Computed values

HSE06 (partly with r2SCAN force constants) + T-matrix and Boltzmann transport run on ZnInGaO4 (space group R3m, no. 160), F_O center, ordered structure, O site coordinated by 1 Ga and 3 Zn, +1 charge state, electron-phonon scattering neglected, defect concentration 1×10²⁰ cm⁻³ (remark: the same calculation in r2SCAN missed its lab check on dopants that give free carriers; the defect's scattering is probably a little low; the real, disordered material conducts heat much less well) finished: avg. phonon-defect relaxation rate 1/τ_def (f = 0.5 THz) = 0.016 ns⁻¹, avg. phonon-defect relaxation rate 1/τ_def (f = 1 THz) = 0.32 ns⁻¹, avg. phonon-defect relaxation rate 1/τ_def (f = 1.5 THz) = 2.9 ns⁻¹, avg. phonon-defect relaxation rate 1/τ_def (f = 2 THz) = 38 ns⁻¹, avg. phonon-defect relaxation rate 1/τ_def (f = 3 THz) = 37 ns⁻¹, avg. phonon-defect relaxation rate 1/τ_def (f = 4 THz) = 39 ns⁻¹
r2SCAN + T-matrix and Boltzmann transport run on wurtzite AlN (space group P63mc), Mn on Al's site, neutral, 4 unpaired electrons, 1e20 defects/cm³ (remark: this method missed its lab check; leaves out scattering by the defect's spin or reorientation) finished: avg. phonon-defect relaxation rate 1/τ_def (f = 2 THz) = 1.0 ns⁻¹, avg. phonon-defect relaxation rate 1/τ_def (f = 3 THz) = 6.9 ns⁻¹, avg. phonon-defect relaxation rate 1/τ_def (f = 4 THz) = 41 ns⁻¹, avg. phonon-defect relaxation rate 1/τ_def (f = 6 THz) = 210 ns⁻¹, avg. phonon-defect relaxation rate 1/τ_def (f = 8 THz) = 91 ns⁻¹, avg. phonon-defect relaxation rate 1/τ_def (f = 12 THz) = 75 ns⁻¹
PBEsol (partly with r2SCAN force constants) + T-matrix and Boltzmann transport run on beta-Si3N4 (space group P63/m, no. 176), O_N center, N 2c site on the threefold axis, -1 charge state, free-carrier scattering neglected, defect concentration 1 × 10²⁰ cm⁻³ (remark: the same calculation in r2SCAN missed its lab check on dopants that give free carriers; the defect's scattering is probably a little low; this method makes the pure crystal's conductivity far too high) finished: avg. phonon-defect relaxation rate 1/τ_def (f = 2 THz) = 0.63 ns⁻¹, avg. phonon-defect relaxation rate 1/τ_def (f = 3 THz) = 6.7 ns⁻¹, avg. phonon-defect relaxation rate 1/τ_def (f = 4 THz) = 9.0 ns⁻¹, avg. phonon-defect relaxation rate 1/τ_def (f = 6 THz) = 150 ns⁻¹, avg. phonon-defect relaxation rate 1/τ_def (f = 8 THz) = 140 ns⁻¹, avg. phonon-defect relaxation rate 1/τ_def (f = 12 THz) = 130 ns⁻¹
HSE06 (partly with r2SCAN force constants) + T-matrix and Boltzmann transport run on C (space group Fd-3m, no. 227), W_C center, neutral defect with 2 unpaired electrons, concentration 1 × 10²⁰ cm⁻³ (remark: the same calculation in r2SCAN missed its lab check; leaves out scattering by the defect's spin or reorientation; from a small supercell, whose images affect the defect strongly) finished: avg. phonon-defect relaxation rate 1/τ_def (f = 4 THz) = 1100 ns⁻¹, avg. phonon-defect relaxation rate 1/τ_def (f = 6 THz) = 56 ns⁻¹, avg. phonon-defect relaxation rate 1/τ_def (f = 8 THz) = 37 ns⁻¹, avg. phonon-defect relaxation rate 1/τ_def (f = 12 THz) = 68 ns⁻¹, avg. phonon-defect relaxation rate 1/τ_def (f = 16 THz) = 160 ns⁻¹, avg. phonon-defect relaxation rate 1/τ_def (f = 24 THz) = 130 ns⁻¹
HSE06 (partly with r2SCAN force constants) + T-matrix and Boltzmann transport run on 4H-SiC, P_i center, 4H host, 1×10²⁰ defects per cm³ in charge state +1, scattering by free electrons and holes omitted (remark: the same calculation in r2SCAN missed its lab check on dopants that give free carriers; the defect's scattering is probably a little low; from a small supercell, whose images affect the defect strongly) finished: avg. phonon-defect relaxation rate 1/τ_def (f = 2 THz) = 1.1 ns⁻¹, avg. phonon-defect relaxation rate 1/τ_def (f = 3 THz) = 8.6 ns⁻¹, avg. phonon-defect relaxation rate 1/τ_def (f = 4 THz) = 55 ns⁻¹, avg. phonon-defect relaxation rate 1/τ_def (f = 6 THz) = 240 ns⁻¹, avg. phonon-defect relaxation rate 1/τ_def (f = 8 THz) = 190 ns⁻¹, avg. phonon-defect relaxation rate 1/τ_def (f = 12 THz) = 140 ns⁻¹
r2SCAN + T-matrix and Boltzmann transport run on corundum (Al2O3), C_O center, net charge -2 per defect, number density 1 x 10^20/cm^3, scattering by free charge carriers excluded (remark: this method missed its lab check on dopants that give free carriers; the defect's scattering is probably a little low; the change in the bonds probably reaches beyond the atoms calculated) finished: avg. phonon-defect relaxation rate 1/τ_def (f = 2 THz) = 0.41 ns⁻¹, avg. phonon-defect relaxation rate 1/τ_def (f = 3 THz) = 2.1 ns⁻¹, avg. phonon-defect relaxation rate 1/τ_def (f = 4 THz) = 7.4 ns⁻¹, avg. phonon-defect relaxation rate 1/τ_def (f = 6 THz) = 110 ns⁻¹, avg. phonon-defect relaxation rate 1/τ_def (f = 8 THz) = 140 ns⁻¹, avg. phonon-defect relaxation rate 1/τ_def (f = 12 THz) = 170 ns⁻¹
r2SCAN + T-matrix and Boltzmann transport run on c-BP, Li_i center, net charge +1 per defect, number density 1 x 10^20/cm^3, scattering by free charge carriers excluded (remark: this method missed its lab check on dopants that give free carriers) finished: avg. phonon-defect relaxation rate 1/τ_def (f = 1.5 THz) = 0.0077 ns⁻¹, avg. phonon-defect relaxation rate 1/τ_def (f = 2 THz) = 0.025 ns⁻¹, avg. phonon-defect relaxation rate 1/τ_def (f = 3 THz) = 0.13 ns⁻¹, avg. phonon-defect relaxation rate 1/τ_def (f = 4 THz) = 0.46 ns⁻¹, avg. phonon-defect relaxation rate 1/τ_def (f = 6 THz) = 3.7 ns⁻¹, avg. phonon-defect relaxation rate 1/τ_def (f = 8 THz) = 27 ns⁻¹
r2SCAN + T-matrix and Boltzmann transport run on zinc-blende GeSi (space group F-43m, no. 216), Er_Si center, ordered supercell, defect charge +1, Er displaced from the lattice site after relaxation, defect density 1e20 cm^-3, excluding scattering by free carriers (remark: this method missed its lab check on dopants that give free carriers; rough, as its electronic state depends on the k-points; the real, disordered material conducts heat much less well; sensitive to a small gap between the defect's levels) finished: avg. phonon-defect relaxation rate 1/τ_def (f = 0.5 THz) = 0.13 ns⁻¹, avg. phonon-defect relaxation rate 1/τ_def (f = 1 THz) = 10 ns⁻¹, avg. phonon-defect relaxation rate 1/τ_def (f = 1.5 THz) = 85 ns⁻¹, avg. phonon-defect relaxation rate 1/τ_def (f = 2 THz) = 48 ns⁻¹, avg. phonon-defect relaxation rate 1/τ_def (f = 3 THz) = 130 ns⁻¹, avg. phonon-defect relaxation rate 1/τ_def (f = 4 THz) = 110 ns⁻¹
PBEsol (partly with r2SCAN force constants) + T-matrix and Boltzmann transport run on Ge-I, Se_Ge center, charge state +1, 1 unpaired electron, free-carrier scattering neglected, defect concentration 1 × 10²⁰ cm⁻³ (remark: the same calculation in r2SCAN missed its lab check on dopants that give free carriers; leaves out scattering by the defect's spin or reorientation; from a small supercell, whose images affect the defect strongly; the host's gap nearly or wholly closes in this functional; sensitive to a small gap between the defect's levels) finished: avg. phonon-defect relaxation rate 1/τ_def (f = 0.5 THz) = 0.075 ns⁻¹, avg. phonon-defect relaxation rate 1/τ_def (f = 1 THz) = 1.5 ns⁻¹, avg. phonon-defect relaxation rate 1/τ_def (f = 1.5 THz) = 15 ns⁻¹, avg. phonon-defect relaxation rate 1/τ_def (f = 2 THz) = 43 ns⁻¹, avg. phonon-defect relaxation rate 1/τ_def (f = 3 THz) = 25 ns⁻¹, avg. phonon-defect relaxation rate 1/τ_def (f = 4 THz) = 30 ns⁻¹
PBEsol (partly with r2SCAN force constants) + T-matrix and Boltzmann transport run on β-Ga2O3 (space group C2/m), Ni on Ga's site, octahedral Ga site, charge -1, 2 unpaired electrons, no free-carrier scattering, 1e20 defects/cm³ (remark: the same calculation in r2SCAN missed its lab check on dopants that give free carriers; the defect's scattering is probably a little low; leaves out scattering by the defect's spin or reorientation; the longest shear waves are probably too slow) finished: avg. phonon-defect relaxation rate 1/τ_def (f = 1 THz) = 0.065 ns⁻¹
HSE06 (partly with r2SCAN force constants) + T-matrix and Boltzmann transport run on cubic AlSb, Zn_Al center, net charge -1 per defect, number density 1 x 10^20/cm^3, scattering by free charge carriers excluded (remark: the same calculation in r2SCAN missed its lab check on dopants that give free carriers; the defect's scattering is probably a little low) finished: avg. phonon-defect relaxation rate 1/τ_def (f = 0.5 THz) = 0.011 ns⁻¹, avg. phonon-defect relaxation rate 1/τ_def (f = 1 THz) = 0.32 ns⁻¹, avg. phonon-defect relaxation rate 1/τ_def (f = 1.5 THz) = 11 ns⁻¹, avg. phonon-defect relaxation rate 1/τ_def (f = 2 THz) = 39 ns⁻¹, avg. phonon-defect relaxation rate 1/τ_def (f = 3 THz) = 25 ns⁻¹
HSE06 (partly with r2SCAN force constants) + T-matrix and Boltzmann transport run on zinc-blende AlP, In_Al center, charge state 0, 1×10²⁰ defects per cm³ (remark: the same calculation in r2SCAN missed its lab check) finished: avg. phonon-defect relaxation rate 1/τ_def (f = 1 THz) = 0.51 ns⁻¹, avg. phonon-defect relaxation rate 1/τ_def (f = 1.5 THz) = 4.9 ns⁻¹, avg. phonon-defect relaxation rate 1/τ_def (f = 2 THz) = 58 ns⁻¹, avg. phonon-defect relaxation rate 1/τ_def (f = 3 THz) = 110 ns⁻¹, avg. phonon-defect relaxation rate 1/τ_def (f = 4 THz) = 67 ns⁻¹, avg. phonon-defect relaxation rate 1/τ_def (f = 6 THz) = 62 ns⁻¹